DFT results

crystal; symmetry; system; theory; remark; result
In3Te4; C2/m; -; PET-OMat-S (machine-learned potential); -; bulk modulus 23 GPa
HfSn3S4Se2Te2; Cm; -1.6% biaxial strain in the (001) plane; r²SCAN+D3(BJ); -; V/N 25.7 Å3/atom
RhCuO3; C2/m; -; HSE06; -; theoretical band gap 0.00 eV
PbCdTeSe; P4/mmm; -; MS2; doubtful: it includes the strain energy of another functional's geometry; enthalpy of formation -0.32 eV atom⁻¹
Mg3PbH2; Cmcm; -; PBEsol; -; lowest zone-center optical phonon frequency (negative if imaginary) 44.36 cm⁻¹
WMoO6; -; free-standing 2D crystal; LDA; doubtful; ionisation energy 8.28 eV
Sc2FeAl4Ga2; I4/mmm; constrained to the Sc2FeAl4Si2 lattice; PBEsol; -; "near-Fermi-level density of states (DOS, window half-width ≈ 0.2 eV) 0.492 states/eV per atom; isotropic shear modulus μ (Hill approximation) 53.74 GPa; Hill-averaged Young's modulus 138.9 GPa; elastic stiffness c11 192.7 GPa; elastic stiffness c12 70.62 GPa; elastic stiffness c13 65.74 GPa"
RuIr; P-3m1; (0001) in-plane biaxial strain of -2%; PBEsol; -; V/N 13.4 Å3/atom
YSc2Au3; P4/mmm; -; optB88-vdW; -; enthalpy of formation -0.87 eV atom⁻¹
Mn2NbVO8; P2/m; -; PBEsol; -; average of the 6 shortest interatomic distances from the Mn site 1.911 Å
zinc-blende beryllium sulphide; -; -; PBEsol; -; electron effective mass m* 0.36 mₑ
LuScSi; I4/mmm; (001) in-plane biaxial strain of -1%; rMS-RPBEl; -; "near-Fermi-level density of states (DOS, window half-width ≈ 0.2 eV) 1.075 states/eV per atom; strain energy Es 3.242 meV per atom; average in-plane stress (tensile positive) -1.847 GPa"
PbP2O6; P-31m; at 7.5 GPa; PBEsol; -; direction-averaged hole mass mh (harmonic mean) 0.539 mₑ
In3Ga4PAs6; Cm; -; GFN1-xTB (tight binding); -; V/N 24.4 Å3/atom
BaAl2Hf2O8; P-3; constrained to the BaAl2Ti2O8 lattice; PBEsol; -; bulk modulus 107 GPa
SnGeO3; R-3; +1% uniaxial strain along [11-20]; r²SCAN+rVV10; -; "cell length a 4.933 Å; c lattice constant 20.66 Å; volumetric mass density 5.441 g/cm³; avg. NN distance rNN 1.938 Å; minimum distance from O to its nearest neighbors 1.887 Å; longest O bond length in the first coordination shell 1.899 Å"